Calculated properties

monoclinic HfO$_2$, N$_{O}$-Cu$_{i}$ associate, charge -1, spin 1/2, on the O site with 4 Hf at a mean 2.20 Å, about C1 symmetry, nucleus: O with 1 Cu at 1.97 Å and 3 Hf at 2.10 to 2.20 Å, 1.97 Å from the atom with the most spin / r2SCAN on HSE06 geometries (remark: this charge is never the stable one) / quadrupole coupling eQVzz/h of ¹⁷O: -2.00 MHz / net spin on the atom (in its Voronoi cell): 0.066 electrons